- As4B8NSb3 (P3m1): GGA-PBEsol electronic density of states near the Fermi level (within about 0.4 eV) 0.088 states/eV per atom
- Cd5Pd5Sr2 (P-6m2), +1.2% biaxial strain in the (0001) plane: GGA-PBEsol electronic density of states near the Fermi level (within about 0.4 eV) 0.418 states/eV per atom, E_strain 2.436 meV/atom, mean in-plane stress σ_∥ (positive = tensile) 1.495 GPa